Computed values

- a-InGaO (In:Ga = 1:2), O atom (of those within 4 Å) whose 1s level changes most at interstitial H (charge -1): DFT-r2SCAN (remark: such values missed their lab check; a learned potential made the glass; some sites include a lasting rearrangement of the glass; most sites probably have a lower form) size of the quadrupole coupling C_Q of ¹⁷O (mean over 8 sites) 4.62 MHz, size of the quadrupole coupling C_Q of ¹⁷O (lowest of 8 sites) 2.61 MHz, size of the quadrupole coupling C_Q of ¹⁷O (highest of 8 sites) 5.96 MHz, scatter (1σ) of the size of the quadrupole coupling C_Q of ¹⁷O (over 8 sites) 1.43 MHz
- SiGe (F-43m) with Sb replacing 1.56% of the Ge atoms (3.7×10²⁰ cm⁻³), ordered alloy phase, periodic dopants in the neutral charge state, undoped r2SCAN lattice vectors, spin-orbit effects omitted: HSE06 on r²SCAN geometries (remark: this method missed its lab check) computed change in the band gap (undoped host with as many electrons in jellium) -0.015 eV, optical effective mass (undoped host with as many electrons in jellium) 0.324 m_e, unscreened plasma energy (undoped host with as many electrons in jellium) 1.25 eV
- a shorted capacitor of polar (Pca21) HfO2 (001) between RuAl(110) electrodes, 8 cation planes thick, CsCl-type RuAl strained to fit the film, abrupt single-domain model, polarization counted from cubic fluorite, at the interface that the polarization points away from: r²SCAN+rVV10 (remark: not checked against measurements) areal density of contacts from the film's O to the electrode's Al 8.9 per nm², shortest length of contacts from the film's O to the electrode's Al 1.82 Å, mean length of contacts from the film's O to the electrode's Al 1.88 Å, areal density of contacts from the film's O to the electrode's Ru 12.7 per nm², shortest length of contacts from the film's O to the electrode's Ru 2.13 Å, mean length of contacts from the film's O to the electrode's Ru 2.26 Å
- gaseous Ta(SiCl3)Cl4⁺, doublet, rearranged, cation of: tetrachloro(trichlorosilyl)tantalum: ωB97X-D3(BJ) zero-point energy 0.339 eV
- the gas-phase reaction Hf(OMe)4(NH2Me) → Hf(OMe)4 + MeNH2: PBE0-D3(BJ) Hf-N distance to the leaving ligand in the reactant 2.409 Å, total Wiberg-Mayer bond order to the leaving ligand 0.30, relaxed force constant of the bond that breaks 85 N/m, Bader charge on the leaving ligand in the reactant 0.07 e, electronic dissociation energy to unrelaxed fragments 114 kJ/mol
- MeNCH2 adsorbed on bare Cu(111), intact molecule, surface coverage 1.14 nm^-2: vdW-DF2 shortest bond from adsorbate N to surface Cu 2.19 Å
- hydroxylated α-Al2O3(0001) (15.3 bridging OH/nm²), C atom (in C2H5Al; bonded to 3 H and C) of the adsorbed product of the step O-H* + O-AlEt2* → (O)2AlEt* + C2H6 (earlier: AlEt3 monomer binds at O-H and loses Et as C2H6), at a coverage of 0.73/nm²: r²SCAN+rVV10 (remark: the product may have lower forms) bond length C-H 1.09 Å, bond length C-C 1.54 Å, height above the adsorbate-free surface's top heavy atom 3.5 Å
- aqueous-phase Si–N bond breaking by H3PO4 in silicon nitride modeled by the Si(OH)3-NHSi(OH)3 cluster, 3 additional explicit water molecules, 1 M etchant, associative mechanism: B3LYP-D4/C-PCM (remark: this method missed its lab check; ωB97M-V's Si-N barriers are far below those from measured etch rates) Gibbs energy rise at 25 °C (between the two points that set ωB97M-V's barrier) 21.1 kJ/mol
- a single Cu adatom at an A step (with a square microfacet) of Rh(111): DFT-PBEsol (remark: the same calculation in r2SCAN+rVV10 missed its lab check on metal adatoms) adsorption energy at the step's foot, from the free atom (negative if bound) -4.281 eV
- reaction RhF(NH2)(g) + e⁻ → RhF⁺(g) + NH2(g) + 2e⁻: CCSD(T)//ωB97X-D3(BJ) (remark: not checked against measurements; a ground state's spin is unsure) thermochemical threshold energy at 0 K 11.97 eV
- formation of C* and O* from CO* on Mo(110) already covered by 7.1 CO per nm², 1.12 nm² surface supercell: rev-vdW-DF2 (remark: this method missed its lab check on clean surfaces' barriers; the barrier may be too high, as the path starts above the reactants' lowest state; any barrier to entering the layer is left out) energy of the transition state relative to the gas-phase reactant -0.48 eV
- the gas-phase reaction VO(OiPr)3 + NH3 → VO(NH2)(OiPr)2 + iPrOH: ωB97M-V//PBE0-D3(BJ) (remark: not checked against measurements) reaction enthalpy at 298 K 56.3 kJ/mol, Gibbs energy of reaction at 298 K and 1 bar 40 kJ/mol, Gibbs energy of reaction at 500 K and 1 bar 27 kJ/mol, Gibbs energy of reaction at 700 K and 1 bar 14 kJ/mol